DFT results

[r2SCAN meta-GGA] ZnAl2GeN4 in Pmn21, temperature: 300: lattice thermal conductivity in its best direction at 300 K by the Boltzmann equation in r2SCAN = 75.19 W/(m K), mean lattice thermal conductivity with one isotope of each element at 300 K by the Boltzmann equation in r2SCAN = 75.51 W/(m K), share of the heat-carrying phonons' scattering that is by four-phonon collisions at 300 K by the Boltzmann equation in r2SCAN = 2.6 %, free path beyond which half of the heat is carried at 300 K by the Boltzmann equation in r2SCAN = 586.8 nm, lattice thermal conductivity along a at 300 K by the Boltzmann equation in r2SCAN = 74.69 W/(m K), lattice thermal conductivity along b at 300 K by the Boltzmann equation in r2SCAN = 62.17 W/(m K)
[r2SCAN+U] triclinic Li4Mn3O10Ti2 in P-1: highest vibration at Γ, without the longitudinal shift = 725 cm⁻¹, share of the strongest infrared line in the strength of all = 13 %, strength of the strongest infrared line = 2232 km/mol per formula unit, strength per volume of all the infrared lines = 91.45 km/mol per Å³
[r2SCAN+U] rhombohedral Cu2O3 in R-3c: free path beyond which half of the heat is carried at 300 K by the Boltzmann equation in r2SCAN+U = 95.6 nm, share of the heat-carrying phonons' scattering that is by four-phonon collisions at 300 K by the Boltzmann equation in r2SCAN+U = 2.6 %
[r2SCAN+DMFT at 600 K with no U on the anions, paramagnetic, from the conductivity under 0.5 eV] MnO3V-II (remark: as a metal, which may be false): plasma energy of the conductivity under 0.5 eV by DMFT = 2.25 eV
[r2SCAN meta-GGA] tetragonal GaPPt5 in P4/mmm: spin polarisation of the current, negative for the minority spin = 0.00 %, lowest plasma frequency of any direction = 2.79 eV, highest plasma frequency of any direction = 3.26 eV, resistivity times mean free path = 37.7 10⁻¹⁶ Ω m², resistivity times mean free path, along the best axis = 31.5 10⁻¹⁶ Ω m², resistivity times mean free path, along the worst axis = 41.7 10⁻¹⁶ Ω m²
[Boltzmann equation in the hybrid HSE06, with Ru's mass set to 39.2] B20 RuSi, temperature: 300, mass of: Ru, mass: 39.2: share of the lattice thermal conductivity that is tunnelling between modes at 300 K by the Boltzmann equation in HSE06, with one element's mass changed = 0.76 %, share of the heat-carrying phonons' scattering that is by four-phonon collisions at 300 K by the Boltzmann equation in HSE06, with one element's mass changed = 3.0 %, free path beyond which half of the heat is carried at 300 K by the Boltzmann equation in HSE06, with one element's mass changed = 53.7 nm, lattice thermal conductivity along a at 300 K by the Boltzmann equation in HSE06, with one element's mass changed = 24.42 W/(m K), lattice thermal conductivity along b at 300 K by the Boltzmann equation in HSE06, with one element's mass changed = 24.42 W/(m K), lattice thermal conductivity along c at 300 K by the Boltzmann equation in HSE06, with one element's mass changed = 24.42 W/(m K)
[r2SCAN meta-GGA] MnFe2Co in I4/mmm: volume = 11.7 Å³ per atom
[r2SCAN, from the optical spectrum] rhombohedral CrTe6Ti3 in R-3: plasma energy of the free electrons = 1.43 eV